crystal  space group  case  method  remark  result
Y4Ru3Ni intermetallic  -  (100)-oriented film, approx. thickness: 7 Å, orientation: {110} (parent cubic basis), substitution: Pd for outermost Ni  GGA-PBEsol  -  computed band gap Eg 0.00 eV
HfFeGe (hafnium iron germanide)  I4/mmm  (100) surface plane, t_film = 7.5 Å  DFT-LDA  doubtful: it includes the strain energy of another functional's geometry  specific surface energy 2.38 J/m^2